Calculated properties

## thermal (plasma-free) ALD of Mo on the (110) face of molybdenum with each Mo((CH₃)₃CN)2(N(CH₃)₂)2 dose followed by a dose of Zn(C₂H₅)₂, doses: 10 Pa for 2 s then 100 Pa for 10 s, with 5 s purges
a mean-field microkinetic model on r²SCAN+rVV10//rev-vdW-DF2 (worse than guessing on published processes) results
remark: this model missed its lab check; the model has no sink for the precursor's carbon, so any that stays limits growth; the cycles deposit an excess of the co-reactant's metal, with solid C favoured; the outcome rests on a by-product's vapour pressure, which is very unsure
net Mo growth per cycle (200 °C): 0.00 atoms/nm²